{"compound": "BaCa6", "space_group": "R-3", "system": "(10-10)-oriented surface, slab thickness = 9.5 Å", "method": "AM05", "density of states within about 0.2 eV of the Fermi level [states/eV per atom]": 1.094}
{"compound": "Sc6PtBi2", "space_group": "P31m", "system": "neutral bismuth vacancy defect, 27-atom host supercell", "method": "OFR2", "density of states within about 0.4 eV of the Fermi level [states/eV per atom]": 1.200}
{"compound": "PtSbSe", "space_group": "Pmn21", "system": "(010)-oriented surface, slab thickness = 20.7 Å", "method": "DFT-HSE06", "remark": "doubtful: it includes the strain energy of another functional's geometry", "surface energy [J/m²]": 1.26}
{"compound": "LaCuPdSb2", "space_group": "P4/nmm", "system": "neutral antimony vacancy defect (4-fold site), pure-element reservoirs, 40-atom supercell", "method": "vdW-DF3-opt2", "remark": "doubtful: it includes the strain energy of another functional's geometry", "formation energy [eV]": 0.75}
{"compound": "RuIr", "space_group": "I41/amd", "system": "(110)-oriented surface, slab thickness = 8.1 Å", "method": "MS-PBEl", "density of states within about 0.2 eV of the Fermi level [states/eV per atom]": 1.190}
{"compound": "Ir2HgO6", "space_group": "P-31m", "system": "neutral Ir vacancy, 27-atom cell", "method": "TASK", "remark": "doubtful", "density of states within about 0.4 eV of the Fermi level [states/eV per atom]": 0.405, "spin polarisation near the Fermi level [%]": 30.51, "net spin moment of the cell [μB]": 1.734, "largest spin moment on one atom [μB]": 0.887}
{"compound": "Mg3Y3Au2Cu", "space_group": "P-62m", "system": "(10-10) surface, 6.5 Å film", "method": "r²SCAN+SOC", "remark": "doubtful: it includes the strain energy of another functional's geometry", "surface energy [J/m²]": 1.30}
{"compound": "MgScCrS4", "space_group": "Imma", "method": "DFT-HSE06", "calculated widest gap near the Fermi level [eV]": 2.277, "calculated gap between filled and empty levels [eV]": 2.277, "largest spin moment on one atom [μB]": 2.991}
{"compound": "Ba5SbP2", "space_group": "Fmmm", "system": "tellurium atom occupying a phosphorus lattice site, 1-in-8 replacement", "method": "HISS", "density of states within about 0.4 eV of the Fermi level [states/eV per atom]": 0.446}
{"compound": "MgPt5Ga", "space_group": "P4/mmm", "system": "neutral magnesium vacancy defect, pure-element reservoirs, 28-atom supercell", "method": "N12", "remark": "doubtful: it includes the strain energy of another functional's geometry", "formation energy [eV]": 3.67}
{"compound": "CrMnSe4", "space_group": "P2/m", "system": "sheet, 1 layer", "method": "rVV10", "net magnetic moment [μB per atom]": 0.86}
{"compound": "SrNiCuSi", "space_group": "R3m", "method": "DFT-PBEsol", "density of states within about 0.2 eV of the Fermi level [states/eV per atom]": 0.456, "mean Fermi velocity [10⁵ m/s]": 5.616, "shear modulus (Hill average) [GPa]": 36.90, "Young's modulus (Hill average) [GPa]": 95.62, "elastic constant C11 [GPa]": 190.4, "elastic constant C12 [GPa]": 64.86}
{"compound": "Sn2SiGe2", "space_group": "C2/m", "system": "(010)-oriented surface, slab thickness = 7.6 Å", "method": "OFR2", "work function [eV]": 4.34}
{"compound": "YScAuAg", "space_group": "F-43m", "system": "neutral scandium vacancy defect, 32-atom host supercell", "method": "DFT-r2SCAN", "density of states within about 0.4 eV of the Fermi level [states/eV per atom]": 0.690}
{"compound": "HfZr3Sb2P2", "space_group": "P3m1", "system": "neutral hafnium vacancy defect, pure-element reservoirs, 32-atom supercell", "method": "MS-PBEl", "remark": "doubtful: it includes the strain energy of another functional's geometry", "formation energy [eV]": 3.31}
{"compound": "CoAlCl6", "system": "sheet", "method": "HISS", "electron affinity [eV]": 4.90}
{"compound": "TaMoS3Te", "space_group": "P2/m", "system": "sheet, layer count 3", "method": "DFT (LDA)", "remark": "doubtful", "work function [eV]": 5.11}
{"compound": "Cd4S3Te", "space_group": "Cm", "method": "DFT (LDA)", "volume [Å³ per atom]": 26.1}
{"compound": "La4YSe5", "space_group": "I4/mmm", "system": "tellurium atom occupying a selenium lattice site (next to 6 La), 1-in-25 replacement", "method": "DFT-r2SCAN", "lattice constant a [Å]": 4.285, "lattice constant c [Å]": 30.30, "mean distance from the doped site to its 6 nearest neighbours [Å]": 3.161, "change in volume per atom [%]": 0.838}
{"compound": "Mg3Pb5S8", "space_group": "Amm2", "system": "gallium atom occupying a magnesium lattice site (site 1 of 2), 1-in-6 replacement", "method": "DFT-r2SCAN", "lattice constant a [Å]": 5.836, "lattice constant b [Å]": 8.021, "lattice constant c [Å]": 16.16, "mean distance from the doped site to its 6 nearest neighbours [Å]": 2.854, "change in volume per atom [%]": 0.505}
{"compound": "Li5CuO4", "space_group": "C2/m", "method": "mBJ", "median energy of the optical transitions [eV]": 4.902}
{"compound": "Ag2SbBS4", "space_group": "Pmn21", "system": "neutral boron antisite on the sulfur site (site 1 of 3), 32-atom host supercell", "method": "GAM", "net spin moment of the cell [μB]": 1, "largest spin moment on one atom [μB]": 0.188}
{"compound": "GaSe2", "space_group": "P-1", "system": "sheet, 2 layers", "method": "HISS", "calculated smallest direct gap [eV]": 1.851, "hole mass (harmonic mean over directions) [m_e]": 2.337}
{"compound": "Mo2V2S3Te5", "space_group": "P3m1", "system": "indium atom occupying a molybdenum lattice site (site 1 of 2), 1-in-6 replacement", "method": "rVV10", "density of states within about 0.4 eV of the Fermi level [states/eV per atom]": 0.534, "spin polarisation near the Fermi level [%]": -8.24, "net spin moment of the cell [μB]": 5.147, "largest spin moment on one atom [μB]": 0.955}